First-principles data

Calculations on AgNb2 (I4/mcm) with r²SCAN+D3(BJ)-ATM (remark: doubtful: the average over energy may be far from the value at the Fermi level itself, and can even change the other way) yield a DOS within ~0.2 eV of E_F of 1.088 states/eV per atom.
With DFT (PBEsol), we obtain for Ti2VSi2Ge (Cmmm) a formation energy per atom of -0.5 eV atom⁻¹.
With DFT (PBEsol), we obtain for AuC2Rb (P4/mmm) a computed minimum direct band gap of 2.058 eV.
With DFT (PBEsol), we obtain for NbW2MoC4 (Cmm2) a min. optical phonon freq. at Γ (imag. as negative) of 188.0 1/cm, a λ_e-ph of 0.388 and an electronic mean free path ℓ at room temperature of 8.789 nm.
Calculations on ordered HgS0.75Te0.125Se0.125 (Pm) with SOGGA yield an energy of mixing ΔE_mix (reference states: Hg4S3Se and Hg4S3Te, both in space group Pmn21) of 1.468 meV/atom.
With DFT (PBEsol), we obtain for nickel (Ni) (Pm-3n) (remark: without LO-TO splitting) a highest phonon wavenumber at q = 0 (without LO–TO splitting) of 408 1/cm.
Calculations on ORbTl (R3m) with HSE06 hybrid DFT yield a formation energy per atom of -0.8 eV atom⁻¹.
Calculations on AsLiSr (P63/mmc) with HSE06 hybrid DFT yield a B_0 of 43 GPa.
With r2SCAN meta-GGA, we obtain for ordered K0.5Rb0.5IO3 (Pm) a formation energy per atom of -1.0 eV atom⁻¹.
Calculations on ordered BaAuAgSn0.5Ge1.5 (C2) with PET-OMat-S (machine-learned potential) yield a G_H of 25.02 GPa, a VRH-averaged elastic modulus E of 65.40 GPa, a Γ-point frequency of the computational cell's topmost phonon branch of 178.3 1/cm, a Poisson's ratio from the Hill-averaged bulk and shear moduli of 0.307, a speed of sound (longitudinal, polycrystalline) of 3.299 km s⁻¹ and a transverse elastic wave velocity in the polycrystal of 1.741 km s⁻¹.
With B1WC, we obtain for AsCsHK (P3m1) a computed VBM–CBM gap of 1.7 eV.
Calculations on Ca6AlPbO2 (Fm-3m) with r2SCAN meta-GGA yield a DOS within ~0.4 eV of E_F of 0.488 states/eV per atom, a Γ-point frequency of the computational cell's topmost phonon branch of 336.7 1/cm and an energy of mixing ΔE_mix (reference states: Ca3AlO and Ca3PbO, both in space group Pm-3m) of 13.07 meV/atom.
With HSE06 hybrid DFT, we obtain for La2Rh3Ge (R-3m) (-4.5% biaxial strain in the (0001) plane, other dimensions held) a computed VBM–CBM gap of 0.0 eV.
With M08-SO, we obtain for Al2SeSn (I-42d) (+3% equibiaxial strain in (110)) a computed minimum direct band gap of 3.047 eV.
With PET-OMAD-S (machine-learned potential), we obtain for Ba3In2Zn (P4/mmm) a B_0 of 25 GPa.
Calculations on TiMoPd (P4/nmm) with HSE06 hybrid DFT yield an average volume per atom of 15 Å^3/atom.